Calculated properties

[HSE06 on r2SCAN+rVV10 geometries] (Ta, N)-codoped ZrO2 in the antipolar Pbca structure (12.5% cation and 6.25% anion substitution, respectively), no applied stress, one SQS realization with cell contents Zr28Ta4O60N4 (remark: not checked against measurements): offset of the highest occupied level from that of the polar Pca2_1 phase, aligned at the anions = 0.17 eV, lowest unoccupied level relative to that of the polar Pca21 phase, aligned at the anions = -0.15 eV
[ωB97M-V//ωB97X-D3(BJ)] the gas-phase ligand exchange ScBr3 + Al(CH3)2Cl → ScBr2Cl + Al(CH3)2Br (remark: not checked against measurements): heat of reaction ΔH at 298 K = 1.1 kJ/mol, ΔG of reaction at 100 °C and 1 bar = -2.8 kJ/mol, ΔG of reaction at 200 °C and 1 bar = -3.9 kJ/mol, ΔG of reaction at 300 °C and 1 bar = -5.1 kJ/mol, ΔG of reaction at 400 °C and 1 bar = -6.3 kJ/mol
[LAK + Boltzmann transport with a constant relaxation time] LaRuSi2 (P21/m), r2SCAN structure, axes b < a < c (remark: the same calculation in r2SCAN missed its lab check on Hall coefficients for a constant mean free path; a component's sign depends on the scattering that is assumed): 295 K ordinary Hall coeff. (low field, avg. over directions, − for electrons, + for holes) = 1.59 ×10⁻¹⁰ m³/C
[r2SCAN+rVV10] bare TiN(100), MoO2Cl2 adsorbed on a full inhibitor layer of ethanol (bound by EtOH → C2H5O* + ½ H2; 6.7 per nm²), 1.78 nm² cell (remark: not checked against measurements; its electronic state is in doubt; the adsorbed precursor is ionized, so this holds only at about one per cell): energy change on adsorption of the intact molecule (negative if bound) = -0.67 eV
[r2SCAN on r2SCAN+rVV10 geometries] bare Ru(10-10) slab: work function φ = 4.72 eV
[rev-vdW-DF2] CH3NH2/β-Mo2N(001) (mixed Mo/N termination): shortest N–Mo bond length between adsorbate and surface = 2.26 Å, internal C-H bond length of the adsorbate = 1.10 Å, internal C-N bond length of the adsorbate = 1.48 Å, internal N-H bond length of the adsorbate = 1.03 Å
[a collision-limit estimate on PBE0-D3(BJ)] gas-phase reaction NbCl5(OH2) → NbCl5 + H2O (remark: not checked against measurements): log10 of an upper bound on the high-pressure rate constant in s⁻¹ at 200 °C = 10.1, log10 of an upper bound on the high-pressure rate constant in s⁻¹ at 300 °C = 11.1, log10 of an upper bound on the high-pressure rate constant in s⁻¹ at 400 °C = 11.9
[rev-vdW-DF2] reaction Pt(MeCp)(CH3)2* → Pt(MeCp)(CH3)* + CH3* on Pt(111) (remark: this method puts whole depositions too far uphill): ΔE of reaction with adsorbates at infinite separation = -0.27 eV